Simulation summary

compound	symmetry	case	theory	remark	result
CdBeZn₂S₄	R3m, #160	-	HSE06	-	theoretical smallest direct gap 2.918 eV; hole mass (harmonic mean over directions) 0.572 m_e
Ba₂Cu₃AgO₄	C2/m, #12	-	r2SCAN	-	hole mass (harmonic mean over directions) 1.044 m_e; highest zone-centre vibration of the computed cell 621.6 cm⁻¹; energy of mixing from BaCu2O2 and BaAg2O2 in the I41/amd structure -4.000 meV/atom
TiNb₂AlC₃	R3m, #160	-	HSE06	-	density of states within about 0.2 eV of the Fermi level 0.597 states/eV per atom
ZrTe2	R-3m	+1.2% uniaxial strain along [11-20]	HSEsol+SOC	-	density of states within about 0.2 eV of the Fermi level 0.175 states/eV per atom; mean Fermi velocity 4.762 10⁵ m/s
BaZnAsF	P4/nmm, #129	-	LDA	doubtful: the gap is so narrow that the bands may be crossed or inverted	theoretical band gap 0.14 eV
Zr₂TaRu₆Sn₃	Cmmm, #65	-	HSE12s	-	density of states within about 0.4 eV of the Fermi level 0.365 states/eV per atom
BaPdZnIn	R3m, #160	-	HSE06	-	theoretical band gap 0.00 eV
Ca₄Au	Pm-3m, #221	-	r2SCAN-L	-	density of states within about 0.2 eV of the Fermi level 0.985 states/eV per atom
InGaPAs	R3m, #160	-4.5% biaxial strain in the (0001) plane, other dimensions held	HSE06	without LO-TO splitting	highest zone-center phonon 397 cm-1
KNa₅H₄F₂	Cm, #8	-	RPA@r2SCAN	-	energy of mixing from K3H2F and Na3H2F in the P-3m1 structure 19.76 meV/atom
Bi₂Sn₃P₆	R3m, #160	on the lattice of Bi2Sn3As6	PBEsol	-	theoretical band gap 0.00 eV
Ga₂AlNP₂	I-4m2, #119	-1.5% uniaxial strain along [001]	PBEsol	-	energy relative to the unstrained cell 1.218 meV/atom; uniaxial stress, positive in tension -1.478 GPa
chalcopyrite zinc germanium nitride	-	+1% biaxial strain in the (001) plane, other dimensions held	N12	-	energy relative to the unstrained cell 2.503 meV/atom; mean in-plane stress, positive in tension 3.784 GPa
NbNi₆Ge	P-6m2, #187	-	HSE06	-	density of states within about 0.2 eV of the Fermi level 0.261 states/eV per atom
HfTiMnNi	P4mm	-	HSE06	-	elastic Debye temperature 385.1 K
ScPt6Cu	P4/mmm	-	BEEF-vdW	-	formation energy -0.56 eV/atom